DFT results

Formula; Space group; Case; Method; Remark; Result
CSi4; C2/m; -; DFT-PBE; -; density of states within about 0.4 eV of the Fermi energy 0.312 states/eV per atom
CdZnS2; P-4m2; In(Cd), 12.5% In; DFT-r2SCAN; -; "a-axis lattice constant 3.974 angstrom; cell parameter along the c axis 5.730 angstrom; average distance from the dopant site to its 4 nearest neighbors 2.553 angstrom; change in average atomic volume 1.248 %"
In2Ga2SSe3; P3m1; Hg(Ga) (next to 1 Ga and 3 Se), 1 in 8; PBE+D3(BJ); doubtful: the moment doesn't fit the electron count, so bands are partly filled on this k-mesh; "net magnetic moment of the simulation cell (spin only) 0.556 Bohr magnetons; largest local spin magnetic moment μ_spin 0.038 Bohr magnetons"
Mg2AgLa; Fm-3m; -; DFT-PBE; -; theoretical electronic band gap 0.00 eV